Task: estimate the PET-MAD-S 1.6 (machine-learned potential) result for NaLiTiF6 (P312).
Answer: volume 11.4 Å³/atom

Q: What does HSE06 give for ZrMn2 (I4/mmm, no. 139)?
A: The volume is 14.0 Å³/atom.